Computed values

formula & symmetry & functional & bulk modulus [GPa] \\
\hline
Nb-Mn-Pt compound NbMnPt6 & P4/mmm & r2SCAN & 245 \\
C3H9Cl3GaOP & Cc & r²SCAN+rVV10 & 10 \\
Sc5PSe5 & C2/m & r2SCAN & 77 \\
Zr-Ni-Pt-Zn compound ZrNiPtZn & I-4m2 & r2SCAN & 167 \\